NbMoO₄ (Cmmm, #65), double counting: fixed, bands: r2scan, kelvin: 600
functional: r2SCAN+DMFT at 600 K with a fixed double counting, paramagnetic, with an assumed rate for phonons
remark: with mostly assumed scattering
electrical resistivity ρ of the paramagnetic phase at 600 K from DMFT: 346 micro-ohm cm
DMFT thermopower in the paramagnetic state at 600 K: -54.7 μV K⁻¹

Fe2Be (I4/mcm), u: 6.3, j: 0.4, double counting: fixed, bands: r2scan, kelvin: 600
functional: r2SCAN+DMFT at 600 K with U = 6.3 eV, J = 0.4 eV and a fixed double counting, paramagnetic, with an assumed rate for phonons
remark: with mostly assumed scattering
electrical resistivity ρ of the paramagnetic phase at 600 K from DMFT: 53 micro-ohm cm

FeCo₅Al₄ (R-3m, #166), u: 7.5, double counting: fixed, bands: r2scan, kelvin: 600
functional: r2SCAN+DMFT at 600 K with U = 7.5 eV and a fixed double counting, paramagnetic, with an assumed rate for phonons
electrical resistivity ρ of the paramagnetic phase at 600 K from DMFT: 223 micro-ohm cm
DMFT thermopower in the paramagnetic state at 600 K: -29 μV K⁻¹

MnCoGa (I4mm), j: 0.3, double counting: fixed, bands: r2scan, kelvin: 600
functional: r2SCAN+DMFT at 600 K with J = 0.3 eV and a fixed double counting, paramagnetic, with an assumed rate for phonons
remark: with mostly assumed scattering
electrical resistivity ρ of the paramagnetic phase at 600 K from DMFT: 65 micro-ohm cm

Y2Ti2Co15 (R-3m), j: 1.4, double counting: fixed, bands: r2scan, kelvin: 600
functional: r2SCAN+DMFT at 600 K with J = 1.4 eV and a fixed double counting, paramagnetic, with an assumed rate for phonons
electrical resistivity ρ of the paramagnetic phase at 600 K from DMFT: 95.5 micro-ohm cm

ZrFeAl (Amm2, #38)
functional: r2SCAN+DMFT at 600 K with a fixed double counting, paramagnetic, with an assumed rate for phonons
electrical resistivity ρ of the paramagnetic phase at 600 K from DMFT: 124 micro-ohm cm

ScMn₆Si₆ (P6/mmm, #191), j: 0.95, double counting: fixed, bands: r2scan, kelvin: 600
functional: r2SCAN+DMFT at 600 K with J = 0.95 eV and a fixed double counting, paramagnetic, with an assumed rate for phonons
electrical resistivity ρ of the paramagnetic phase at 600 K from DMFT: 143 micro-ohm cm

Nb₂Mn₃Ir (P6₃/mmc, #194), j: 1.0, double counting: fixed, bands: r2scan, kelvin: 600
functional: r2SCAN+DMFT at 600 K with J = 1 eV and a fixed double counting, paramagnetic, with an assumed rate for phonons
electrical resistivity ρ of the paramagnetic phase at 600 K from DMFT: 113 micro-ohm cm
DMFT thermopower in the paramagnetic state at 600 K: -5 μV K⁻¹

Fe4Pd5 (I4/mmm), double counting: fixed, bands: pbesol, kelvin: 600
functional: PBEsol+DMFT at 600 K with a fixed double counting, paramagnetic, with an assumed rate for phonons
electrical resistivity ρ of the paramagnetic phase at 600 K from DMFT: 103 micro-ohm cm
DMFT thermopower in the paramagnetic state at 600 K: -6 μV K⁻¹

Mn₃Co₄Si (I4/mmm, #139), j: 0.88, double counting: fixed, bands: r2scan, kelvin: 600
functional: r2SCAN+DMFT at 600 K with J = 0.88 eV and a fixed double counting, paramagnetic, with an assumed rate for phonons
electrical resistivity ρ of the paramagnetic phase at 600 K from DMFT: 173 micro-ohm cm
DMFT thermopower in the paramagnetic state at 600 K: 14 μV K⁻¹

Mn₂Fe₃Al₄ (P-3m1, #164)
functional: r2SCAN+DMFT at 600 K with a fixed double counting, paramagnetic, with an assumed rate for phonons
electrical resistivity ρ of the paramagnetic phase at 600 K from DMFT: 152 micro-ohm cm
DMFT thermopower in the paramagnetic state at 600 K: 1 μV K⁻¹